Computed values

crystal	space group	theory	mean distance d<sub>avg</sub> of the 3 nearest atoms from the Sn site [Å]
monoclinic Sn<sub>4</sub>SeS<sub>3</sub>	Pm	rev-vdW-DF2	2.712